{"compound": "wolframite-type GaTaO4", "system": "[100] axis strained by +1%, remaining dimensions unchanged", "method": "DFT-PBEsol", "remark": "without LO-TO splitting", "highest zone-center phonon frequency [cm-1]": 809}
{"compound": "Cs2KRbAu4Se4", "space_group": "Imm2", "system": "[100] axis strained by +2%, remaining dimensions unchanged", "method": "DFT-PBEsol", "remark": "without LO-TO splitting", "highest zone-center phonon frequency [cm-1]": 235}
{"compound": "LaCuSeTe", "space_group": "R-3m", "method": "DFT-r2SCAN", "remark": "without LO-TO splitting", "highest zone-center phonon frequency [cm-1]": 184}
{"compound": "GaAlB2Sb4", "space_group": "Cm", "method": "DFT-PBEsol", "remark": "without LO-TO splitting", "highest zone-center phonon frequency [cm-1]": 555}
{"compound": "Zr2Ge", "space_group": "I4/mcm", "method": "PET-MAD-S 1.6 (machine-learned potential)", "remark": "without LO-TO splitting", "highest zone-center phonon frequency [cm-1]": 240}
{"compound": "L21 NbRu2Al", "system": "-0.8% [001] uniaxial strain", "method": "DFT-r2SCAN", "remark": "without LO-TO splitting", "highest zone-center phonon frequency [cm-1]": 314}
{"compound": "NbTi2InB", "space_group": "P4/mmm", "method": "PET-OMat-S (machine-learned potential)", "remark": "without LO-TO splitting", "highest zone-center phonon frequency [cm-1]": 677}
{"compound": "MnIrGa", "space_group": "I4mm", "system": "keeping the MnCoGa lattice", "method": "DFT-PBEsol", "remark": "without LO-TO splitting", "highest zone-center phonon frequency [cm-1]": 294}
{"compound": "Sn2Si7C", "space_group": "R3m", "system": "+1.5% biaxial strain in the (0001) plane, other dimensions held", "method": "DFT-r2SCAN", "remark": "without LO-TO splitting", "highest zone-center phonon frequency [cm-1]": 714}
{"compound": "K2CaH3F", "space_group": "Immm", "system": "-1% biaxial strain in the (001) plane", "method": "DFT-HSE06", "remark": "without LO-TO splitting", "highest zone-center phonon frequency [cm-1]": 1300}
{"compound": "NaBeBi", "space_group": "P63/mmc", "method": "PET-OMat-S+D3(BJ) (machine-learned potential)", "remark": "without LO-TO splitting", "highest zone-center phonon frequency [cm-1]": 493}
{"compound": "PbGe", "space_group": "Imm2", "method": "DFT-r2SCAN", "remark": "without LO-TO splitting", "highest zone-center phonon frequency [cm-1]": 245}
{"compound": "alpha-Pt2Si", "system": "+2% [001] uniaxial strain", "method": "DFT-PBEsol", "remark": "without LO-TO splitting", "highest zone-center phonon frequency [cm-1]": 336}
{"compound": "InWO4", "space_group": "Cmmm", "method": "DFT-PBEsol", "remark": "without LO-TO splitting", "highest zone-center phonon frequency [cm-1]": 787}
{"compound": "C3FN", "space_group": "P21/m", "method": "rVV10", "remark": "without LO-TO splitting", "highest zone-center phonon frequency [cm-1]": 2374}
{"compound": "CdY2SiO6", "space_group": "R-3", "method": "DFT-PBEsol", "remark": "without LO-TO splitting", "highest zone-center phonon frequency [cm-1]": 717}